antipolar orthorhombic ZrO₂ (Pbca) with 6.25% of the cations replaced by La and 3.12% of the anions by F, stress-free, one quasi-random Zr30La2O62F2 cell; r2SCAN+rVV10; effective coordination number of F 2.7; mean bond distance of F to its bonded neighbours 2.235 Å